DFT results

Compound & Symmetry & Method & Onset of direct absorption at 1 per μm [eV] & Theoretical onset above band gap [eV] & Onset of direct absorption at 10 per μm [eV] & Direct absorption at 589 nm [per μm] & Efficiency of an ideal solar cell 0.5 μm thick by direct absorption [%] \\
\hline
Ba2UO5 & C2/c & r2SCAN shifted to the HSE06 gap & 4.39 & 0.30 & 5.01 & 0.00 & 0.0 \\
Na2Mn3I2Cl6 & R-3m & r2SCAN+U+rVV10 shifted to the HSE06 gap & 4.11 & 0.07 & 5.18 & 0.00 & 0.0 \\
C3H6S4 & P21/c & r2SCAN+rVV10 shifted to the HSE06 gap & 3.99 & 0.12 & 4.33 & 0.00 & 0.0 \\
RbAg2SbCl6 & R3 & r2SCAN+rVV10 shifted to the HSE06 gap & 4.07 & 0.14 & 4.36 & 0.00 & 0.0 \\
K3SnIrCl8 & Pmn21 & r2SCAN+rVV10 shifted to the HSE06 gap & 3.30 & 0.23 & 4.52 & 0.00 & 1.6 \\
CdPdNpO6 & P-31c & r2SCAN shifted to the HSE06 gap & 2.80 & 0.00 & 3.14 & 0.00 & 7.1 \\
Na3ReF8 & I4/mmm & r2SCAN shifted to the HSE06 gap & 3.94 & 0.03 & 6.51 & 0.00 & 0.0 \\
MoOF & C2/m & r2SCAN+U+rVV10 shifted to the HSE06 gap & 2.95 & 0.19 & 3.34 & 0.00 & 4.9 \\